First-principles data

orthorhombic Na$_3$CuTe$_2$ (sodium copper telluride) (Ibam) was studied in DD-r2SCANH with spin-orbit coupling, where its theoretical E$_g$ equals 2.4 eV.